optB88-vdW//rev-vdW-DF2 predicts that CN adsorbed on the θ-phase CuAl₂ (101) surface, Al/Cu-terminated (A = 1.41 nm²) (remark: not checked against measurements; the surface itself rearranges; at best metastable in rev-vdW-DF2; may be far too high, as forms that rebuild the surface were set aside) has a mean formation energy per adsorbate (7.8 per nm², against CH4(g), NH3(g) and H2(g)) of 2.28 eV and a mean formation energy per adsorbate (8.5 per nm², against CH4(g), NH3(g) and H2(g)) of 2.38 eV.
r²SCAN predicts that a single Ge vacancy in the near-interface region of HfO₂ on (001)-oriented Ge (at a depth of 1.8 Å in the Ge from interface 1, between its upper (001) surface and HfO₂, site bound to 4 Ge) (remark: one site in one model; one charge is only metastable; includes a wider rearrangement of the stack; not converged with the cell's size; the same calculation in HSE06 missed its lab check) has a transition level above valence band of Ge (+1/0) of 1.48 eV, a transition level above valence band of Ge (0/-1) of -0.50 eV, a transition level above valence band of Ge (-1/-2) of 0.57 eV, a transition level above valence band of Ge (-2/-3) of 1.67 eV, a transition level above valence band of Ge (-2/-4) of 1.30 eV and a transition level above valence band of Ge (-3/-4) of 0.93 eV.
rev-vdW-DF2 predicts that the reaction Ru(cyclo[CH2CHCHCHCHCH])(cymene)* → Ru(cymene)* + cyclo[CH2CHCHCHCHCH]* on Ru(10-11) (cymene: p-cymene) (remark: this method missed its lab check; an adsorbate's ring lies on the surface, and has nearly left its metal; only an estimate, as no saddle converged) has an activation barrier from the adsorbed reactant of 0.13 eV.
r2SCAN on HSE06 geometries gives Re incorporated on the Al sublattice in α-Al₂O₃ (charge -1, spin 1/2, about C1 symmetry, nucleus: O with 3 Al at 1.81 to 2.01 Å and 1 Re at 2.08 Å, 2.08 Å from the atom with the most spin) (remark: in a test radical the isotropic part was over 25% off the all-electron value) an isotropic ¹⁷O hyperfine coupling a of -11.2 MHz and an axial ¹⁷O hyperfine coupling b (A∥ = a + 2b) of -5.93 MHz.
DD-PBE0 on HSE06 geometries predicts that a defect pair of Ti incorporated on the Al sublattice and C incorporated on the N sublattice in wurtzite AlN (charge -1, spin 1/2, about Cs symmetry, nucleus: Al with 4 N at 1.85 to 1.91 Å, 3.14 Å from the atom with the most spin, mean of 2 alike) (remark: the isotropic part lacks core polarization) has an isotropic ²⁷Al hyperfine coupling a of 9.76 MHz and an axial ²⁷Al hyperfine coupling b (A∥ = a + 2b) of 1.06 MHz.
r²SCAN predicts that a Ga atom (bonded to 6 O at 1.95 to 2.13 Å) in Ga₂O₃ (amorphous) (quenched structure 5, no defects) (remark: such values missed their lab check; a learned potential made the glass; the sign means little, as η is near 1) has a quadrupole coupling C_Q of ⁷¹Ga of -3.9 MHz and a field-gradient asymmetry η of 0.96.
r2SCAN+rVV10 gives the etch reaction LaCl3(s) + 2 NMe3(g) → LaCl3(NMe3)2(g) of LaCl₃ bulk (P63/m) an overall reaction energy per atom removed of 0.81 eV.
RPBE ΔSCF on r2SCAN+rVV10 geometries predicts that a C atom (in C5H12AlO; bonded to 3 H and C) of reacted AlMe2(OiPr) (split into C5H12AlO (on Ta) and H (on Ta)) on pristine tantalum (110) substrate (surface coverage 0.81 nm⁻²) (remark: not checked against measurements; other products may be lower) has a core-level C 1s binding-energy shift (relative to C bonded to 3 H and C in gaseous AlMe2(OiPr), after adding the adsorbate-free surface's work function) of -0.36 eV.
LAK on r2SCAN geometries predicts that an O atom (bonded to 4 In; 3.97 Å from the defect) at an O vacancy with one H 3.4 Å away (charge -1; as H on metal; the missing O was bonded to 1 In, 1 Ga and 2 Zn; the metals nearest to the vacant site are In at 1.4 Å, In at 2.1 Å, In at 2.1 Å, Zn at 3.0 Å and Ga at 3.4 Å) in amorphous 4:2:3 indium-gallium-zinc oxide (remark: such values missed their lab check; a learned potential made the glass; metals trap two of the electrons, and in HSE06 such forms are almost never as stable as charge +1) has a quadrupole coupling C_Q of ¹⁷O of 2.27 MHz.
r²SCAN predicts that the antipolar Pbca polymorph of ZrO₂ containing 3.12% aluminum in its cation sublattice and 1.56% hydrogen in its anion sublattice (relaxed lattice parameters and positions (zero stress), one Zr₃₁AlO₆₃H SQS, no configurational averaging) (remark: not checked against measurements) has a shortest edge of the pseudocubic cell of 5.035 Å, a middle edge of the pseudocubic cell of 5.080 Å and a longest edge of the pseudocubic cell of 5.253 Å.
r2SCAN ΔSCF on r2SCAN+rVV10 geometries gives a surface F atom (bonded to Hf; accepting an H bond from O; 1.6 Å below the adsorbate-free surface's top heavy atom) beside intact adsorbed H2O on a-HfO₂ (6.7 F/nm²) (surface coverage 0.84 nm⁻²) (remark: its lab check passed, but had no case like this; one small patch, and a learned potential made the glass; the surface is metastable, as it has a lower form; a bond of the surface opens) a core-level F 1s binding energy (from the vacuum level of the adsorbate-free surface, calibrated to one measured line) of 690.93 eV.
RPBE//rev-vdW-DF2 gives an adlayer of NH2 on Al-terminated NiAl(100) (1.0 nm² cell) (remark: not checked against measurements) a mean formation energy per adsorbate (1.0 per nm², against NH3(g) and H2(g)) of -1.36 eV, a mean formation energy per adsorbate (4.0 per nm², against NH3(g) and H2(g)) of -1.14 eV, a mean formation energy per adsorbate (6.0 per nm², against NH3(g) and H2(g)) of -0.98 eV, a mean formation energy per adsorbate (8.0 per nm², against NH3(g) and H2(g)) of -0.84 eV, a mean formation energy per adsorbate (10.0 per nm², against NH3(g) and H2(g)) of -0.68 eV and a mean formation energy per adsorbate (12.1 per nm², against NH3(g) and H2(g)) of -0.54 eV.
ωB97M-V//r2SCAN+rVV10 predicts that the reaction Sr* + 2 F* + 2 iPrOH(g) → Sr vacancy + Sr(OiPr)2(g) + 2 HF(g) at a top Sr atom (originally bonded to 7 F) on SrF2(111) (1.29 nm² cell) (remark: r2SCAN+rVV10 missed its lab check on which materials etch) has an overall reaction energy per atom removed of 8.25 eV.
RPBE on r2SCAN+rVV10 geometries gives Mn adatom on freestanding pristine 1H-WSe₂ monolayer, biaxially stretched by 2% (remark: the same calculation in r2SCAN+rVV10 missed its lab check) a binding energy (at its deepest site, against the free atom, positive if bound) of 0.26 eV and an energy relative to the free atom (at the transition state for passing through) of 0.90 eV.
G0W0@ωB97X-D3(BJ)//ωB97X-D3(BJ) predicts that gaseous Ge(vinyl)3 (name: trivinylgermanium) (remark: not checked against measurements) has a binding energy of occupied level 7 (counted from the highest, with levels of like energy grouped) of 14.0 eV, a binding energy of occupied level 8 (counted from the highest, with levels of like energy grouped) of 14.9 eV, a binding energy of occupied level 9 (counted from the highest, with levels of like energy grouped) of 15.7 eV, a binding energy of occupied level 10 (counted from the highest, with levels of like energy grouped) of 16.6 eV, a binding energy of occupied level 11 (counted from the highest, with levels of like energy grouped) of 18.9 eV and a binding energy of occupied level 12 (counted from the highest, with levels of like energy grouped) of 19.5 eV.
r2SCAN with a full core hole gives an O atom (neighbours Ga at 1.81 Å (which has 4 O), Ga at 1.85 Å (4 O), Zn at 1.93 Å (4 O)) in amorphous Ga-Zn mixed oxide with a molar Ga-to-Zn ratio of 2:1 (defect-free, melt-quenched sample 1, broadened by 1 eV, energy scale aligned to the experimental peak of ZnO) (remark: such values missed their lab check; a learned potential made the glass) an onset of the O K-edge absorption (where the cross-section reaches 0.25 Mb) of 533.21 eV, a centroid of the O K-edge absorption (over 528 to 548 eV) of 539.00 eV, a peak energy of the O K-edge absorption (1st of 3 peaks) of 536.7 eV, a peak energy of the O K-edge absorption (2nd of 3 peaks) of 541.9 eV and a peak energy of the O K-edge absorption (3rd of 3 peaks) of 546.0 eV.
HSE06 on r2SCAN geometries gives substitutional Li on the Zn site at the S-core 30° Shockley partial in ZnS (F4̄3m) (Burgers vector 1/6⟨112⟩, line along ⟨110⟩, glide plane (111), core structure: glide set, unreconstructed, one defect per 15.2 Å of line) (remark: not checked against measurements) a most stable charge state (at the core, Fermi level at mid-gap) of 1 e and a most stable charge state (in the bulk, Fermi level at mid-gap) of -1 e.
HSE06 gives interstitial Ar in GaAl7N8 (Cm) (an ordered alloy, with the pure elements as reservoirs) (remark: a lower state may be missing; not checked against measurements) a formation energy with Fermi level in mid gap of 9.78 eV, a most stable charge with Fermi level in mid gap of 0.00 e, a formation energy with Fermi level at valence band top (charge +4) of 6.43 eV, a formation energy with Fermi level at valence band top (charge +2) of 7.38 eV, a formation energy with Fermi level at valence band top (charge +1) of 8.57 eV and a formation energy with Fermi level at valence band top (charge 0) of 9.78 eV.
r2SCAN+rVV10//rev-vdW-DF2 predicts that Rh(hfac)(CO)2 adsorbed on Rh(211) precovered with 11.2 B per nm² (1.78 nm² cell, hfac: hexafluoroacetylacetonate) (remark: the same calculation in rev-vdW-DF2 missed its lab check on clean surfaces; the slab's lower magnetic state isn't used) has an adsorption energy (negative if bound) of -3.96 eV.
r2SCAN ΔSCF gives an O atom (of a hydroxyl; neighbours Ga at 1.91 Å (which has 5 O), Ga at 2.07 Å (5 O), In at 2.31 Å (6 O); H at 1.003 Å; 1.0 Å from the defect) at interstitial H (charge +1; as a hydroxyl; nearest metals Ga at 2.3 Å, Ga at 2.5 Å, Ga at 2.6 Å, In at 2.8 Å and In at 2.9 Å) in amorphous In-Ga oxide (In:Ga = 1:2) (remark: a learned potential made the glass; without the cell's charged background, about 0.2 eV higher per unit of positive charge) a core-level O 1s binding-energy shift (relative to its element's mean in the defect-free film) of 1.63 eV.
LAK on r2SCAN geometries predicts that an O atom (neighbours Ga at 1.92 Å (which has 5 O), Ga at 1.96 Å (5 O), Zn at 1.96 Å (4 O), Zn at 2.18 Å (4 O); 2.53 Å from the defect) at interstitial H (charge -1; as H on metal; nearest metals Zn at 1.7 Å, Ga at 1.7 Å, Zn at 2.8 Å, Ga at 3.1 Å and Ga at 3.1 Å) in amorphous Ga-Zn oxide (Ga:Zn = 5:1) (remark: such values missed their lab check; a learned potential made the glass; usually not the lowest form at this charge) has a quadrupole coupling C_Q of ¹⁷O of 2.43 MHz and a field-gradient asymmetry η of 0.33.
r²SCAN gives interstitial Rh in Mo₂C (Pbcn) a Bader charge of Rh of -0.58 e, a magnetic moment of Rh of 0 μB, a relaxation volume of 16.3 Å³, a shortest Rh-Mo distance of 2.27 Å and a shortest Rh-C distance of 2.37 Å.
HSE06 gives Li incorporated on the Ga sublattice in zinc blende GaSb (remark: a further charge may be stable) a highest stable charge of 0.00 e and a lowest stable charge of -2 e.
B3LYP-D4/C-PCM gives the first transition state in the aqueous cleavage of the Si-O bond of SiF-O at a bridgehead of the cage Si(OSiH2O)3SiH (a cluster model of SiO2) by HF with H3O⁺ (3 further explicit waters, etchant at 1 mol/L, its parts already together, associative path; at this point: Si-F forms and H transfer) a Si-O distance (bond to the leaving group) of 1.634 Å, a magnitude of the imaginary frequency of 148 cm-1, a Si-F distance (forming bond) of 2.139 Å and an angle between the forming bond and the bond to the leaving group of 83 degrees.